r2SCAN with semicore states predicts that an O atom (bonded to 3 Zn at 1.90 to 1.94 Å) in amorphous Ga-Zn oxide (Ga:Zn = 1:5) (defect-free, quenched sample 7) (remark: such values missed their lab check; a learned potential made the glass) has a C_Q(¹⁷O) of 2.17 MHz.

r²SCAN gives an O atom (bonded to 1 In and 3 Ga; 3.14 Å from the defect) at two interstitial H from a split H2 (charge 0; as one H on metal and a hydroxyl; the metals nearest to either H are In at 1.7 Å, Zn at 2.5 Å, Ga at 2.6 Å, In at 2.6 Å and Ga at 3.0 Å) in non-crystalline In–Ga–Zn oxide with [In]:[Ga]:[Zn] = 2:1:1 (remark: such values missed their lab check; a learned potential made the glass; the structure isn't a minimum in HSE06) a C_Q(¹⁷O) of 1.81 MHz and an electric-field-gradient (EFG) asymmetry η of 0.23.

LAK on r2SCAN geometries predicts that an O atom (bonded to 3 Ga at 1.90 to 1.93 Å) in Ga2O3 with an amorphous structure (defect-free quenched configuration #6) (remark: such values missed their lab check; a learned potential made the glass) has a C_Q(¹⁷O) of 4.60 MHz.

HSE06 on r2SCAN geometries gives an O atom (bonded to 1 In, 1 Ga and 1 Zn; 3.22 Å from the defect) at an O vacancy with one H 2.2 Å away (charge -1; as H on metal; the missing O was bonded to 1 Ga and 2 Zn; the metals nearest to the vacant site are Zn at 1.6 Å, Ga at 1.7 Å, Zn at 1.7 Å, Zn at 2.7 Å and Zn at 3.3 Å) in amorphous InGaZnO4 (remark: such values missed their lab check; a learned potential made the glass; it may ionize in a larger cell; metals trap two of the electrons, and in HSE06 such forms are almost never as stable as charge +1) a C_Q(¹⁷O) of 4.57 MHz.

r²SCAN predicts that an O atom (bonded to 4 In; 2.65 Å from the defect) at an O vacancy holding one H (charge -1; as H on metal; the missing O was bonded to 2 In and 2 Zn; nearest metals Zn at 1.7 Å, In at 1.9 Å, Zn at 2.2 Å, In at 2.4 Å and Zn at 3.3 Å) in amorphous In-Ga-Zn oxide (In:Ga:Zn = 3:1:1) (remark: such values missed their lab check; a learned potential made the glass; it may ionize in a larger cell; metals trap two of the electrons, and in HSE06 such forms are almost never as stable as charge +1) has a C_Q(¹⁷O) of 3.52 MHz and an electric-field-gradient (EFG) asymmetry η of 0.42.

HSE06 on r2SCAN geometries predicts that an O atom (bonded to 4 Zn; 3.78 Å from the defect) at an O vacancy (charge 0; the missing O was bonded to 1 In and 3 Zn; nearest metals Zn at 1.6 Å, Zn at 2.1 Å, Zn at 2.3 Å, In at 2.6 Å and Zn at 3.3 Å) in amorphous indium-zinc oxide (1:5 In:Zn) (remark: such values missed their lab check; a learned potential made the glass) has a C_Q(¹⁷O) of 1.38 MHz.

r²SCAN predicts that an O atom (bonded to 1 In and 3 Zn; 3.43 Å from the defect) (the higher in coupling of 2 such) at an O vacancy holding one H (charge -1; as H on metal; the missing O was bonded to 1 In and 2 Zn; nearest metals Zn at 1.7 Å, In at 1.9 Å, Zn at 2.0 Å, Zn at 3.1 Å and Zn at 3.4 Å) in amorphous indium-zinc oxide (1:1 In:Zn) (remark: such values missed their lab check; a learned potential made the glass; it may ionize in a larger cell; metals trap two of the electrons, and in HSE06 such forms are almost never as stable as charge +1) has a C_Q(¹⁷O) of 1.89 MHz and an electric-field-gradient (EFG) asymmetry η of 0.32.

r²SCAN predicts that an O atom (bonded to 3 Ga; 4.00 Å from the defect) at interstitial H (charge -1; as a hydroxyl; nearest metals Zn at 2.3 Å, Ga at 2.3 Å, Ga at 2.4 Å, Ga at 2.7 Å and Ga at 3.0 Å) in amorphous gallium-zinc oxide (5:1 Ga:Zn) (remark: such values missed their lab check; a learned potential made the glass; metals trap two of the electrons; includes a lasting rearrangement of the glass) has a C_Q(¹⁷O) of 5.62 MHz and an electric-field-gradient (EFG) asymmetry η of 0.10.

LAK on r2SCAN geometries gives an O atom (bonded to 4 Zn; 3.14 Å from the defect) at an O vacancy holding one H (charge -1; as H on metal; the missing O was bonded to 1 In, 1 Ga and 2 Zn; nearest metals In at 2.0 Å, Zn at 2.0 Å, Zn at 2.1 Å, Ga at 2.2 Å and Zn at 3.4 Å) in non-crystalline In–Ga–Zn oxide with [In]:[Ga]:[Zn] = 1:1:2 (remark: such values missed their lab check; a learned potential made the glass; metals trap two of the electrons, and in HSE06 such forms are almost never as stable as charge +1) a C_Q(¹⁷O) of -1.16 MHz.

HSE06 on r2SCAN geometries predicts that an O atom (neighbours Ga at 1.81 Å (which has 4 O), Ga at 1.81 Å (4 O); 2.63 Å from the defect) at an O vacancy with one H 3.4 Å away (charge +1; as H on metal; the missing O was bonded to 2 Ga and 1 Zn; the metals nearest to the vacant site are Ga at 1.7 Å, Ga at 2.0 Å, Zn at 2.1 Å, Ga at 3.3 Å and Zn at 3.4 Å) in amorphous gallium-zinc oxide (2:1 Ga:Zn) (remark: such values missed their lab check; a learned potential made the glass; the sign means little, as η is near 1) has a C_Q(¹⁷O) of -5.24 MHz and an electric-field-gradient (EFG) asymmetry η of 0.93.

r²SCAN predicts that an O atom (bonded to 2 In and 2 Zn; 2.54 Å from the defect) at an O vacancy (charge +2; the missing O was bonded to 2 In and 2 Zn; nearest metals Zn at 1.9 Å, In at 1.9 Å, Zn at 2.0 Å, In at 2.5 Å and Zn at 3.0 Å) in amorphous indium-zinc oxide (1:2 In:Zn) (remark: such values missed their lab check; a learned potential made the glass; the sign means little, as η is near 1) has a C_Q(¹⁷O) of 2.08 MHz and an electric-field-gradient (EFG) asymmetry η of 0.97.

LAK on r2SCAN geometries predicts that an O atom (bonded to 1 In and 3 Zn; 3.52 Å from the defect) at an O vacancy with one H 4.1 Å away (charge -1; as H on metal; the missing O was bonded to 1 In and 3 Zn; the metals nearest to the vacant site are In at 1.4 Å, Zn at 1.8 Å, Zn at 2.1 Å, Zn at 2.7 Å and Zn at 3.3 Å) in amorphous indium-zinc oxide (1:3 In:Zn) (remark: such values missed their lab check; a learned potential made the glass; it may ionize in a larger cell; metals trap two of the electrons, and in HSE06 such forms are almost never as stable as charge +1; the sign means little, as η is near 1) has a C_Q(¹⁷O) of -2.12 MHz.

LAK on r2SCAN geometries predicts that an O atom (bonded to 3 Ga; 2.96 Å from the defect) at an O vacancy (charge 0; the missing O was bonded to 2 Ga and 1 Zn; nearest metals Zn at 1.3 Å, Ga at 1.5 Å, Ga at 2.9 Å, Ga at 3.2 Å and Ga at 3.3 Å) in amorphous In-Ga-Zn oxide (In:Ga:Zn = 1:4:1) (remark: such values missed their lab check; a learned potential made the glass) has a C_Q(¹⁷O) of 5.71 MHz.

r2SCAN with semicore states predicts that an O atom (bonded to 4 In at 2.07 to 2.52 Å) in amorphous indium-zinc oxide (2:1 In:Zn) (defect-free quenched configuration #5) (remark: such values missed their lab check; a learned potential made the glass; the sign means little, as η is near 1) has a C_Q(¹⁷O) of -3.58 MHz.

HSE06 on r2SCAN geometries predicts that an O atom (bonded to 2 In and 2 Ga; 3.57 Å from the defect) at an O vacancy (charge +2; the missing O was bonded to 3 In and 1 Ga; nearest metals In at 2.4 Å, In at 2.5 Å, Ga at 2.7 Å, In at 2.7 Å and Ga at 3.2 Å) in amorphous In-Ga oxide (In:Ga = 1:1) (remark: such values missed their lab check; a learned potential made the glass; the structure isn't a minimum in HSE06) has a C_Q(¹⁷O) of 2.32 MHz.

LAK on r2SCAN geometries gives an O atom (bonded to 1 In and 2 Ga at 1.81 to 2.20 Å) in non-crystalline In–Ga–Zn oxide with [In]:[Ga]:[Zn] = 2:3:1 (defect-free quenched configuration #6) (remark: such values missed their lab check; a learned potential made the glass) a C_Q(¹⁷O) of -3.46 MHz.